## Y₃Sn₇ (space group Cmmm, orthorhombic), neutral Sn vacancy (V_Sn) (site 2 of 4), 30-atom supercell, Y-rich conditions
r2SCAN+D3(BJ)-ATM results
defect formation energy: 0.8 eV

## HfTaNbN₃ (space group P3m1, trigonal)
HISS results
density of states within about 0.4 eV of the Fermi energy: 0.211 states/eV per atom